Relaxed structures from a DFT study of Lu on W's site in free-standing monolayer 2H-WSe2

They can include metastable forms and reference structures, such as a clean host or a free molecule. Learned potentials proposed many of the starting structures, and made any amorphous part.

A slab (LuSe72W35, charge -1), relaxed in rev-vdW-DF2:
108
Lattice="19.8263 0 0 -9.9132 17.1701 0 0 0 19" pbc="T T F"
Se 3.289 1.899 7.845
Se 6.613 1.908 7.818
Se 9.913 1.908 7.818
Se 13.214 1.908 7.819
Se 16.539 1.898 7.847
Se 0 2.088 7.796
Se -1.669 4.85 7.803
Se 1.669 4.848 7.804
Se 4.959 4.771 7.82
Se 8.262 4.769 7.82
Se 11.565 4.769 7.82
Se 14.868 4.771 7.82
Se 6.61 7.63 7.818
Se 9.913 7.628 7.818
Se 13.217 7.63 7.818
Se -3.309 7.653 7.813
Se 0 7.662 7.815
Se 3.309 7.652 7.813
Se -4.942 10.481 7.811
Se -1.648 10.497 7.813
Se 1.647 10.497 7.813
Se 4.942 10.481 7.811
Se 8.259 10.486 7.82
Se 11.567 10.486 7.82
Se -6.564 13.307 7.816
Se -3.282 13.34 7.814
Se 0 13.348 7.813
Se 3.282 13.339 7.814
Se 6.563 13.307 7.816
Se 9.913 13.353 7.829
Se -8.113 16.132 7.79
Se 8.112 16.131 7.79
Se -4.884 16.194 7.807
Se -1.634 16.209 7.814
Se 1.633 16.209 7.814
Se 4.882 16.193 7.805
W 4.959 2.86 9.5
W 8.263 2.861 9.499
W 11.563 2.86 9.5
W 14.868 2.86 9.5
W -1.665 2.984 9.5
W 1.667 2.981 9.5
W 6.609 5.725 9.499
W 9.913 5.723 9.499
W 13.217 5.725 9.5
W -3.316 5.76 9.5
W 0 5.768 9.5
W 3.317 5.76 9.5
W -4.956 8.588 9.5
W -1.655 8.601 9.499
W 1.655 8.601 9.499
W 4.956 8.588 9.499
W 8.261 8.58 9.5
W 11.565 8.58 9.5
W -6.584 11.415 9.5
W -3.294 11.438 9.499
W 0 11.447 9.499
W 3.294 11.438 9.499
W 6.583 11.415 9.5
W 9.913 11.442 9.5
W -8.205 14.243 9.5
W 8.204 14.241 9.5
W -4.918 14.289 9.5
W -1.64 14.301 9.499
W 1.639 14.301 9.499
W 4.918 14.289 9.5
W -6.512 17.118 9.5
W 6.509 17.115 9.5
W -3.268 17.165 9.5
W 0 17.168 9.499
W 3.268 17.164 9.5
Lu 9.913 17.166 9.5
Se 3.289 1.899 11.155
Se 6.613 1.908 11.181
Se 9.913 1.908 11.181
Se 13.214 1.908 11.181
Se 16.539 1.898 11.153
Se 0 2.088 11.204
Se -1.669 4.85 11.196
Se 1.669 4.849 11.195
Se 4.959 4.771 11.179
Se 8.262 4.769 11.179
Se 11.565 4.769 11.179
Se 14.868 4.771 11.179
Se 6.61 7.63 11.181
Se 9.913 7.628 11.181
Se 13.217 7.63 11.181
Se -3.309 7.653 11.186
Se 0 7.662 11.184
Se 3.309 7.653 11.186
Se -4.942 10.481 11.188
Se -1.647 10.497 11.186
Se 1.647 10.497 11.186
Se 4.942 10.481 11.188
Se 8.259 10.486 11.179
Se 11.567 10.485 11.179
Se -6.564 13.307 11.184
Se -3.282 13.34 11.185
Se 0 13.348 11.186
Se 3.281 13.339 11.185
Se 6.563 13.307 11.184
Se 9.913 13.353 11.17
Se -8.113 16.132 11.21
Se 8.112 16.131 11.21
Se -4.884 16.194 11.193
Se -1.634 16.209 11.185
Se 1.633 16.209 11.185
Se 4.882 16.193 11.194

A slab (LuSe72W35, charge -2, net moment 1 μB), relaxed in rev-vdW-DF2:
108
Lattice="19.8263 0 0 -9.9132 17.1701 0 0 0 19" pbc="T T F"
Se 3.294 1.901 7.84
Se 6.611 1.906 7.821
Se 9.914 1.907 7.82
Se 13.217 1.907 7.821
Se 16.536 1.9 7.841
Se 0.001 2.07 7.782
Se -1.666 4.833 7.809
Se 1.666 4.831 7.81
Se 4.957 4.771 7.821
Se 8.261 4.769 7.821
Se 11.566 4.769 7.821
Se 14.87 4.771 7.821
Se -3.305 7.649 7.814
Se 3.306 7.649 7.813
Se 6.609 7.631 7.82
Se 9.914 7.631 7.821
Se 13.219 7.631 7.82
Se 0.001 7.656 7.815
Se -4.941 10.483 7.814
Se -1.646 10.496 7.814
Se 1.647 10.496 7.814
Se 4.942 10.482 7.813
Se 8.259 10.492 7.821
Se 11.568 10.491 7.821
Se -6.562 13.312 7.81
Se -3.282 13.342 7.815
Se 0.001 13.348 7.814
Se 3.283 13.341 7.815
Se 6.563 13.311 7.81
Se 9.914 13.367 7.84
Se -8.12 16.135 7.782
Se 8.121 16.134 7.782
Se -4.896 16.197 7.81
Se -1.636 16.208 7.814
Se 1.636 16.208 7.814
Se 4.895 16.196 7.809
Lu 0 0 9.5
W 4.957 2.861 9.5
W 8.263 2.861 9.5
W 11.565 2.86 9.5
W 14.871 2.861 9.5
W -1.663 2.957 9.5
W 1.667 2.954 9.5
W 6.609 5.725 9.5
W 9.914 5.723 9.5
W 13.218 5.725 9.5
W -3.312 5.758 9.5
W 0 5.764 9.5
W 3.313 5.758 9.5
W -4.952 8.587 9.5
W -1.652 8.599 9.5
W 1.653 8.599 9.5
W 4.952 8.587 9.5
W 8.26 8.584 9.5
W 11.568 8.584 9.5
W -6.582 11.423 9.5
W -3.291 11.439 9.5
W 0 11.447 9.5
W 3.293 11.439 9.5
W 6.583 11.422 9.5
W 9.914 11.446 9.5
W -8.187 14.249 9.5
W 8.189 14.25 9.5
W -4.921 14.288 9.5
W -1.639 14.301 9.5
W 1.64 14.301 9.5
W 4.922 14.288 9.5
W -6.521 17.136 9.5
W 6.521 17.132 9.499
W -3.27 17.159 9.5
W 0 17.165 9.5
W 3.271 17.16 9.5
Se 3.294 1.901 11.16
Se 6.611 1.906 11.178
Se 9.914 1.907 11.179
Se 13.217 1.907 11.178
Se 16.536 1.9 11.158
Se 0.001 2.071 11.218
Se -1.666 4.833 11.19
Se 1.666 4.831 11.189
Se 4.957 4.771 11.178
Se 8.261 4.769 11.179
Se 11.566 4.769 11.178
Se 14.87 4.771 11.178
Se -3.305 7.649 11.186
Se 3.306 7.649 11.186
Se 6.609 7.631 11.179
Se 9.914 7.631 11.179
Se 13.219 7.631 11.179
Se 0.001 7.656 11.184
Se -4.941 10.483 11.186
Se -1.646 10.496 11.185
Se 1.647 10.496 11.185
Se 4.942 10.482 11.186
Se 8.259 10.492 11.178
Se 11.568 10.491 11.178
Se -6.562 13.312 11.19
Se -3.282 13.342 11.184
Se 0.001 13.348 11.185
Se 3.283 13.341 11.184
Se 6.562 13.311 11.189
Se 9.914 13.367 11.16
Se -8.12 16.135 11.218
Se 8.121 16.134 11.218
Se -4.896 16.197 11.19
Se -1.636 16.208 11.186
Se 1.636 16.208 11.185
Se 4.895 16.196 11.19
